Calculated properties

Formula & Symmetry & Case & Functional & Result \\
\hline
W4AuGeC2 & P-6m2 & - & HISS & theoretical bandgap energy 0.0 eV \\
CaAu$_2$Sn$_7$ & I4/mmm & +0.75% [001] uniaxial strain & PBEsol & DOS near E$_F$ (about ±0.2 eV) 0.488 states/eV per atom; strain energy per atom 0.099 meV per atom; axial stress under uniaxial loading (tensile positive) 0.121 GPa \\